Task: estimate the GGA-PBEsol result for a (100)-oriented Co<sub>2</sub>Ge surface [#62] (4.9 Å thick).
Answer: net magnetic moment μ 0.75 Bohr magnetons per atom

Task: estimate the DFT-LDA result for a (11-20)-oriented Mg<sub>4</sub>IrPtIn<sub>2</sub> surface [#187] (11.5 Å thick) (remark: doubtful: it includes the strain energy of another functional's geometry).
Answer: surface energy per unit area 1.33 J/m2

Q: What does DFT-LDA give for a neutral missing Ag atom (VAg) in AgCuHgGeTe<sub>4</sub> [#82] (relative to the pure elements, supercell of 32 atoms) (remark: doubtful: it includes the strain energy of another functional's geometry)?
A: The formation enthalpy is 0.81 eV.

Q: What does r2SCAN meta-GGA give for a neutral missing Ni atom (VNi) (site 1 of 4) in Ca<sub>3</sub>LaNi<sub>8</sub> [#160] (36 atoms/cell)?
A: The average outward breathing displacement of the defect's nearest neighbours is 0.065 angstrom and the maximum host-atom displacement is 0.115 angstrom.

Q: What does GGA-PBEsol give for Mn<sub>2</sub>CoPt<sub>2</sub>Ni<sub>11</sub> [#47]?
A: The unit-cell edge length a is 5.017 angstrom, the cell length b is 5.032 angstrom and the cell length c is 7.135 angstrom.

Q: What does GGA-PBEsol give for C substituting for P (site 3 of 3) in InAl4P3Sb2 [Cm] (1 in 9)?
A: The ΔE<sub>sub</sub> is 1.93 eV.

Q: What does r2SCAN meta-GGA give for a neutral missing Sn atom (VSn) (6-fold site) in Mn<sub>3</sub>Sn<sub>2</sub>S<sub>2</sub> [#166] (relative to the pure elements, supercell of 28 atoms) (remark: doubtful: it includes the strain energy of another functional's geometry)?
A: The formation enthalpy is 1.54 eV.

Q: What does HSE06 hybrid DFT give for the neutral Ta self-interstitial (Ta<sub>i</sub>) in Ta<sub>4</sub>SnC<sub>2</sub>As [#187] (32 atoms/cell)?
A: The electronic density of states near the Fermi level (within about 0.4 eV) is 0.296 states/eV per atom.

Q: What does HSE12 give for a (10-10)-oriented BaCu<sub>2</sub>Al surface [#166] (12.3 Å thick) (remark: doubtful)?
A: The electronic density of states near the Fermi level (within about 0.2 eV) is 0.367 states/eV per atom.

Task: estimate the r2SCAN meta-GGA result for a neutral missing Al atom (VAl) in YTaAl [#129] (24 atoms/cell).
Answer: average outward breathing displacement of the defect's nearest neighbours -0.033 angstrom and maximum host-atom displacement 0.106 angstrom

Q: What does GGA-PBEsol give for IrCo4Ni3 [P3m1]?
A: The elastic tensor component C<sub>13</sub> is 137.2 GPa, the elastic tensor component C<sub>33</sub> is 439.4 GPa, the elastic tensor component C<sub>44</sub> is 98.43 GPa, the largest single-site spin moment (m<sub>max</sub>) is 1.713 μ_B, the Poisson's ratio ν<sub>H</sub> in the Hill approximation is 0.296 and the aggregate compressional wave velocity V<sub>P</sub> is 5.973 km/s.

Task: estimate the r2SCAN meta-GGA result for a C-on-S substitution (CS) (3-fold site) in chalcostibite CuSbS<sub>2</sub> [#62] (1 out of 16).
Answer: calculated width of the largest electronic gap close to E<sub>F</sub> 0.732 eV and calculated HOMO-LUMO energy gap ΔE<sub>HL</sub> 0.000 eV
Experiment gives CuSbS2 (Pnma) a band gap of 1.5 eV (direct, p-type).